DFT results

We ran DFT-LDA on BaCa3O4 (Pm-3m) (remark: doubtful: the cell and its end members may not have kept one structure) and found that its energy of mixing from BaO and CaO in the Fm-3m structure is 191.3 meV/atom.

When a (100)-oriented SrSeO3 surface (P2_1/m) (4.2 Å thick film) is calculated with GGA-PBEsol, the ionization energy is 5.57 eV.

We ran HISS on a (101)-oriented Ba3In2O4S2 surface (I4/mmm) (8.4 Å thick film) and found that its calculated smallest direct gap is 2.099 eV.

When CoMn (Pm-3m) is calculated with PBEsol+DMFT, the largest lasting moment of a d shell in the paramagnet is 3.245 μB and the largest instantaneous moment of a d shell is 3.475 μB.

We ran HSE on the (100) surface of Zr2NbSi2 (P4/mbm) (10.3 Å film) and found that its work function is 3.61 eV.

When a (100)-oriented Sc5SnBi4 surface (I4/m) (9.4 Å thick film) is calculated with DFT-LDA (remark: doubtful: it includes the strain energy of another functional's geometry), the surface energy is 0.97 J/m2.

We ran r²SCAN on Ni2AuAgSn4 (C2/m) and found that its energy of formation is -0.13 eV/atom.

When Co substituting for Cr in CrGa4 (R-3m) (1 in 5) is calculated with r²SCAN+rVV10, the substitution energy is 0.19 eV.

When the (100) surface of Hf2MoZn2 (Cmmm) (5.4 Å film) is calculated with BEEF-vdW, the density of states within about 0.2 eV of the Fermi level is 1.023 states/eV per atom.

We ran DFT-LDA on a (001)-oriented Tl2CO3 surface (C2/m) (19.2 Å thick film) (remark: doubtful: it includes the strain energy of another functional's geometry) and found that its surface energy is 0.18 J/m2.

We ran HSE on Ru8PtRh3 (P-1) (mid pair) and found that its density of states within about 0.4 eV of the Fermi level is 0.781 states/eV per atom.

We ran M06-SX on vanadium substituting for Si in AlSiCN (P3m1) (1 out of 18) and found that its calculated gap between filled and empty levels is 1.618 eV, its net spin moment of the cell is 1 μB and its largest spin moment on one atom is 1.076 μB.

We ran GW (G0W0@PBE) on Gd2S3-type Y2O3 (Pnma) and found that its calculated band gap is 4.15 eV. In the lab, Y2O3 (cubic, Ia-3) shows a band gap of 5.6 eV.

We ran optB88-vdW on Nb2CuAl3 (P6_3/mmc) and found that its density of states within about 0.4 eV of the Fermi level is 0.375 states/eV per atom.

We ran AM05 on Cs2AgAuF6 (I4/mmm) and found that its hole mass (harmonic mean over directions) is 1.252 m_e.

We ran r²SCAN on PtBrCl2 (C2/c) and found that its volume is 25.2 Å³/atom.